Calculated properties

At the TASK on r2SCAN geometries level, β-Ga2O3 (C2/m) containing Ge_Ga defects at 6.3×10²⁰ cm⁻³ (1.67% of all Ga sites) (periodic array of neutral dopants, site beside 4 O, at the undoped r2SCAN lattice, site symmetry m, no spin-orbit coupling) (remark: the same calculation in HSE06 missed its lab check; another form is close in energy, and other methods may prefer it) shows a Fermi level relative to the valence band maximum of 4.750 eV, an upward shift of the absorption onset energy of 0.699 eV, an electron Drude effective mass of 0.408 m_0 and a bare plasma energy of 1.46 eV. According to B2GP-PLYP-D3(BJ)//ωB97X-D3(BJ), the gas-phase dissociative ionization e⁻ + InHMeCl → InMeCl⁺ + H + 2 e⁻ (remark: not checked against measurements) has a thermodynamic energy threshold E_thr at 0 K of 9.70 eV. At the HSE06 level, Ge on Si's site next to a vacancy of C in 4H-SiC (space group P63mc) (4H polytype, charge +1, spin 1/2, on the hexagonal site of Si and the quasi-cubic site of C, about Cs symmetry, nucleus: C with 3 Si at 1.87 to 1.88 Å and 1 Ge at 1.95 Å, 3.75 Å from the atom with the most spin, mean of 2 alike) shows an isotropic ¹³C hyperfine coupling constant of 23.1 MHz, an axial component b of the carbon-13 hyperfine tensor (A∥ = a + 2b) of 4.01 MHz, a Voronoi spin population of the atom of 0.042 electrons, a net s-electron spin within the atom's projector augmented-wave sphere of 0.004 electrons and a Np↑ − Np↓ in the atom's PAW sphere of 0.021 electrons. At the r2SCAN with HSE06 band edges level, a C dopant on a Sc site (C_{Sc}) in cubic Sc2O3 (on the 24d site with 6 O neighbours at a mean 2.12 Å) (remark: this method missed its lab check) shows a highest stable charge state of 1 e and a lowest stable defect charge state of -1 e. According to HSE06, a pair made of an O vacancy defect and a C dopant on a Si site (v_{O}–C_{Si}) in α-quartz SiO2 (space group P3_221) (in its lowest form at each charge) (remark: depends on the cell's size; not checked against measurements) has a pressure derivative of the (-1/-2) level position above the valence-band maximum of 116 meV/GPa and a pressure dependence of the (-1/-2) level depth below EC, d(EC − ET)/dP of -11 meV/GPa. According to r2SCAN, a Ru dopant on a Si site (Ru_{Si}) in zinc-blende GeSi (space group F-43m) (ordered model, neutral) has a diagonal element of the isotropic on-site force-constant matrix of Ru of 17.0 eV/Å². According to ωB97M-V/C-PCM//B3LYP-D4, Si–Si backbond cleavage by aqueous HF2⁻ at SiF-Si in the H-terminated Si9 dimer cluster model of Si(100) (3 further explicit waters, etchant at 1 mol/L, associative path) (remark: this method missed its lab check; no saddle was found, so a constrained structure stands in for it; in ωB97M-V/SMD it lies below a neighboring minimum, so is no barrier from that side) has a relative Gibbs energy of TS2 (Si-Si cleavage, 25 °C, separated reactants = 0) of 56.6 kJ/mol. At the PBEsol on HSE06 geometries level, a Cu dopant on a Hf site (Cu_{Hf}) in monoclinic HfO2 (space group P2_1/c) (charge +1, spin 1, about C1 symmetry, nucleus: Hf with 7 O at 2.06 to 2.17 Å, 4.44 Å from the atom with the most spin) (remark: a lower, rearranged state exists; the ground state is unsure) shows a Voronoi spin population of the atom of -0.014 electrons.